First-principles data

hexagonal V2RhC in P6_3/mmc, No. 194 by r²SCAN → volume 11.4 Å³ per atom
trigonal La2O2Se in P-3m1, No. 164, interstitial La, under the most favorable growth conditions for the defect by r²SCAN with HSE06 band edges (remark: further charges may be stable) → E_f(q = +3, EF = E_VBM) -2.42 eV
monoclinic CuBSeS in Cc, No. 9, (20-1) slab, terminated by CuS over B, from the bulk band edges by HSE06 → ionization potential (IP) 5.53 eV
ReO3-type UO3, U vacancy defect by r²SCAN with HSE06 band edges (remark: The perfect crystal gains by a distortion that a defect or a carrier set off in another calculation, so it is probably unstable at 0 K, and these numbers are for the undistorted form) → number of singly occupied orbitals in the +1 charge state 1, number of singly occupied orbitals in the 0 charge state 0.00, number of singly occupied orbitals in the -2 charge state 2, number of singly occupied orbitals in the -6 charge state 0.00
orthorhombic YAgSe2 in P2_12_12_1, No. 19, substitutional Zr on the Y site by HSE06 → E(+/0) - E_VBM 1.36 eV, E_CBM - E(+/0) 0.70 eV, E(0/-) - E_VBM 2.01 eV, E_CBM - E(0/-) 0.05 eV
tetragonal La5Tl3 in I4/mcm, No. 140, (110) slab, terminated by 2 La over Tl by r²SCAN → vacuum work function 2.91 eV
YAG (Y3Al5O12) in Ia-3d, interstitial O, in the growth that favours it most by r²SCAN with HSE06 band edges (remark: further charges may be stable) → E_f(q = +2, EF = E_VBM) 2.26 eV, E_f(q = +1, EF = E_VBM) 2.08 eV, E_f(q = 0, EF = E_VBM) 3.21 eV, E_f(q = -1, EF = E_VBM) 6.82 eV, E_f(q = -2, EF = E_VBM) 10.28 eV
tetragonal InSn2Br5 in I4/mcm, No. 140, neutral In vacancy defect, in the indium-rich limit by r²SCAN+rVV10 → formation energy of the unrelaxed defect 2.07 eV